Task: estimate the DFT (r2SCAN) result for CdZn2(PO4)2 in #2.
Answer: effective mass mn* for electrons 17° away from the a axis 0.39 m_e, effective electron mass at 14° to the b* axis 0.45 m_e and effective electron mass at 14° to the c direction 0.52 m_e

Q: What does r2SCAN+rVV10 shifted to the HSE06 gap give for In2Te3 (indium(III) telluride) in #12?
A: The real part of the refractive index for E ∥ a at 589 nm is 3.49, the b-axis refractive index at 589 nm is 3.81 and the refractive index at 589 nm normal to the ab plane is 4.35.

Task: estimate the DFT (r2SCAN) result for LaSc2Ni9 in #194.
Answer: La magnetic moment -0.04 μ_B and Sc magnetic moment -0.07 μ_B

Q: What does DFT (r2SCAN) give for BaZn3F9 in #191?
A: The imaginary part of the dielectric constant due to interband transitions at 3 eV is 0.28 and the imaginary part of the dielectric constant due to interband transitions at 5 eV is 0.03.

Task: estimate the DFT (r2SCAN) result for Sc2FeGa8 in #123.
Answer: single-crystal elastic constant C11 173 GPa, single-crystal elastic constant C12 31.7 GPa, single-crystal elastic constant C13 56.0 GPa, single-crystal elastic constant C33 168 GPa, single-crystal elastic constant C44 51.1 GPa and single-crystal elastic constant C66 46.3 GPa

Task: estimate the r2SCAN+rVV10 result for K2Li2CeSe4 in #12.
Answer: effective mass of electrons along the crystallographic b axis 24 m_e

Task: estimate the DFT (r2SCAN) result for Ti4Ir2In5 in #10.
Answer: N(EF) 0.35 per eV per atom

Q: What does DFT (r2SCAN) give for TiV3Mo3 in #2?
A: The single-crystal elastic constant C11 is 249 GPa, the single-crystal elastic constant C12 is 161 GPa, the single-crystal elastic constant C13 is 162 GPa, the single-crystal elastic constant C22 is 265 GPa, the single-crystal elastic constant C23 is 148 GPa and the single-crystal elastic constant C33 is 278 GPa.

Task: estimate the DFT (r2SCAN) result for In (indium) in #70.
Answer: σ_abs/V for a small spherical nanoparticle in water at λ = 400–700 nm 3.9 μm²/μm³ and σ_abs/V for a small spherical nanoparticle in water at λ = 700–1350 nm 1.1 μm²/μm³

Task: estimate the DFT (r2SCAN) result for Pd15AuSn4 in P4/mmm.
Answer: average Bader volume per Pd atom 16.0 Å^3, average Bader volume per Au atom 17.7 Å^3 and average Bader volume per Sn atom 15.4 Å^3

Task: estimate the r2SCAN+rVV10 result for NH4ReCl6 in #15.
Answer: Cl 3p orbital occupancy per atom 5.3 and centre of gravity of the occupied Cl 3p states with respect to the Fermi energy -2.84 eV

Task: estimate the DFT (r2SCAN) result for Co2WGa in #123.
Answer: Co 3d orbital occupancy per atom 7.8, centre of gravity of the occupied Co 3d states with respect to the Fermi energy -2.65 eV, W 5d orbital occupancy per atom 5.0, centre of gravity of the occupied W 5d states with respect to the Fermi energy -3.25 eV, Ga 4s orbital occupancy per atom 1.1 and centre of gravity of the occupied Ga 4s states with respect to the Fermi energy -8.03 eV

Q: What does DFT (r2SCAN) give for InAlWO6 in #163?
A: The bulk modulus K is 187 GPa.

Task: estimate the r2SCAN+U result for SrLa2Mn3O9 in P-3c1.
Answer: O 2p orbital occupancy per atom 5.0 and centre of gravity of the occupied O 2p states with respect to the Fermi energy -3.81 eV

Q: What does DFT (r2SCAN) give for MgAuZn11 in #12?
A: The average Mg Bader charge is 1.60 e, the average Au Bader charge is -1.13 e and the average Zn Bader charge is -0.04 e.

Task: estimate the r2SCAN+rVV10 result for BaAu2Se2 in #141.
Answer: mn* parallel to the (001) plane 0.51 m_e and conduction-band effective mass along c 0.25 m_e

Task: estimate the DFT (r2SCAN) result for Zr4C2SeS in #187.
Answer: modulus of rigidity 115 GPa, tensile modulus 280 GPa, Poisson's ratio ν 0.22, theoretical density 6.49 g/cm3, incompressibility K 166 GPa and elastic anisotropy index Aᵁ 0.08

Q: What does DFT (r2SCAN) give for YSc2AuC in P4/mmm?
A: The DOS at EF with SOC is 0.58 per eV per atom.

Q: What does DFT (r2SCAN) give for Ti5Te in #65?
A: The average Ti Bader charge is 0.36 e and the average Te Bader charge is -1.61 e.

Q: What does DFT (r2SCAN) give for La6Pd5Pt in #71?
A: The σ_abs/V for a small spherical nanoparticle in water at λ = 400–700 nm is 19 μm²/μm³ and the σ_abs/V for a small spherical nanoparticle in water at λ = 700–1350 nm is 10 μm²/μm³.

Task: estimate the DFT (r2SCAN) result for CuGaAl in #131.
Answer: imaginary part of the dielectric constant due to interband transitions at 0.5 eV 56, imaginary part of the dielectric constant due to interband transitions at 0.75 eV 24, imaginary part of the dielectric constant due to interband transitions at 1 eV 11, imaginary part of the dielectric constant due to interband transitions at 1.25 eV 8.9, imaginary part of the dielectric constant due to interband transitions at 1.5 eV 9.5 and imaginary part of the dielectric constant due to interband transitions at 2 eV 20

Task: estimate the DFT (r2SCAN) result for Cu7Ag in C2/m.
Answer: formation enthalpy 0.06 eV per atom

Q: What does DFT (r2SCAN) give for C20H14OS in P21/m?
A: The r2SCAN-calculated gap in the absence of spin-orbit effects is 1.44 eV.

Task: estimate the DFT (r2SCAN) result for TaV2Ru in #216.
Answer: Fermi-level DOS projected onto Ta 5d orbitals (per eV per Ta atom) 0.34, Fermi-level DOS projected onto V 3d orbitals (per eV per V atom) 0.64 and Fermi-level DOS projected onto Ru 4d orbitals (per eV per Ru atom) 0.23